Calculated properties

Within PBEsol, Si: the Si(001) surface with 1 C, 1 Si, 1 Sn and 2 H added, structure fd0b9c is found to have an energy from the start of -1.64 eV.